First-principles data

Formula & Space group & Case & Functional & Remark & Result \\
\hline
Ca2HfIr3 & P63/mmc & - & PET-OMat-S (machine-learned potential) & without LO-TO splitting & maximum zone-center phonon frequency (no LO-TO splitting) 246 1/cm \\
Na$_3$Tl$_2$Br$_5$ & C2/m, #12 & - & hybrid DFT (HSE06) & - & computed lowest direct bandgap 4.364 eV \\
ordered Y$_2$Hf$_{0.5}$Zr$_{0.5}$O$_5$ & P$\bar{1}$, #2 & N incorporated on the O sublattice (N$_{O}$) (site 4 of 5), 1 in every 20 substituted & r²SCAN+D3(BJ)-ATM & - & total magnetic moment per cell 1 μ_B; largest atomic spin magnetic moment 0.715 μ_B \\
ZrNi$_4$Ga & F$\bar{4}$3m, #216 & neutral antisite Ga on the Zr sublattice (Ga$_{Zr}$), relative to the pure elements, supercell of 24 atoms & optB86b-vdW & doubtful: it includes the strain energy of another functional's geometry & defect formation energy 1.63 eV \\